DFT results

CaPd2GaGe [P4/nmm], (100)-oriented surface, 4.2 Å thick layer; HSE06; density of states within about 0.2 eV of the Fermi level: 0.415 states/eV per atom
linzhiite (iron disilicide), Co_Si center, 1 of 16 replaced; MACE-MPA-0 (machine-learned potential); substitution energy: 0.57 eV